Calculations on MgZn3Se2STe in Cm with TPSSh yield a theoretical band gap of 2.01 eV.
Calculations on Ag4Ni in I4/m with HSE yield a theoretical band gap of 0.00 eV.
With r²SCAN, we obtain for Mo2NbHf in Fm-3m a theoretical band gap of 0.00 eV.
With GGA-PBEsol, we obtain for Rb2MgSiS4 in I-42m a theoretical band gap of 3.54 eV.
With HSE, we obtain for Ta2ZrNbSi2 in Fmm2 (fixed HfZrTa2Si2 cell) a theoretical band gap of 0.00 eV.
With SG4, we obtain for aluminum niobate in Cmmm a theoretical band gap of 1.43 eV.
With HSE, we obtain for KNa2POS3 in Cm (at 0.5 GPa) a theoretical band gap of 4.29 eV.
Calculations on LiNaTeO4 in I-4 with HSE yield a theoretical band gap of 4.82 eV.
With rSCAN, we obtain for InAgTiZr in P4mm (fixed ZrTiCuIn cell) a theoretical band gap of 0.00 eV.
Calculations on CsZnAs in P63/mmc with HSEsol yield a theoretical band gap of 1.02 eV.
Calculations on Cd3Mg2SSe4 in R3m ((0001) biaxial strain, ε = +0.75%) with r²SCAN yield a theoretical band gap of 1.61 eV.
Calculations on SnAu2Br6 in R-3 (under 4 GPa) with DD-RSH-CAM yield a theoretical band gap of 2.05 eV.